When Cr2MgC (No. 194) is calculated with PBEsol, the shear modulus is 104 GPa and the Young's modulus is 248 GPa.
When GaFe6Ge (No. 187) is calculated with r2SCAN, the net moment is 1.9 μB/atom.
We ran r2SCAN on SnInCuGeAs4 (No. 82) and found that its density is 5.59 g/cm³ and its energy above competing phases is -1 meV/atom.
We ran r2SCAN on Pd2Ca2O5 (No. 14) and found that its calculated least direct gap is 0.50 eV.
We ran r2SCAN on CuAgY2O4 (No. 13) and found that its net moment is 0.0 μB/atom.
We ran r²SCAN+rVV10 on the (010) face of sinhalite (AlMgBO4) and found that its ionization energy is 5.1 eV.
When Nb2FeC (P63/mmc) is calculated with PBEsol, the volume is 13 Å³/atom.
When NiLa (No. 194) is calculated with r2SCAN, the density is 7.13 g/cm³, the cohesive energy is 4.53 eV/atom and the states at Fermi level is 0.846 per eV per atom.
When AlMgLaTe4 (No. 82) is calculated with r²SCAN+rVV10, the volume is 32 Å³/atom.
We ran r²SCAN+rVV10 on Co4HgTe4 (No. 139) and found that its bulk modulus is 28 GPa.
We ran r2SCAN on alpha-RbN3 and found that its energy of formation is -0.2 eV/atom. Measurements on it find a formation enthalpy of -0.29 kJ/mol.
When MgDy2S4 (No. 227) is calculated with r2SCAN (remark: 4f moments left out), the net moment is 0.0 μB/atom.